DFT results

In2Ga2AlP5 [Imm2]
functional: GFN1-xTB (tight binding)
energy of mixing from Ga4AlP5 and In4AlP5 in the Imm2 structure: -95.11 meV/atom